Sr2BiSbO6 in P2_1/c by DD-r2SCANH with spin-orbit coupling -> difference between the lowest direct and fundamental band gaps (E_dir − Eg) in DD-r2SCANH 0.61 eV
Sc2MgTl in Fm-3m by PBEsol with the coupling to phonons -> Sommerfeld constant γ 11.47 mJ/(mol K²)
RuRhAl2 in Fm-3m by r2SCAN meta-GGA -> minimum over directions of the r2SCAN phonon-limited resistivity ρ at 300 K 2.71 micro-ohm cm, ρ_max/ρ_min over crystal directions in r2SCAN 1, phonon-limited resistivity at 77 K from the Ziman formula (r2SCAN) 0.27 micro-ohm cm, phonon-limited temperature coefficient of resistivity α (r2SCAN, 300 K) 0.40 % per K, Drude momentum relaxation time at T = 300 K calculated with r²SCAN 43.2 fs, Drude plasma frequency calculated with r2SCAN 6.46 eV
LiAgI2 in P-4m2 by r2SCAN+rVV10 -> formation energy per atom -0.80 eV/atom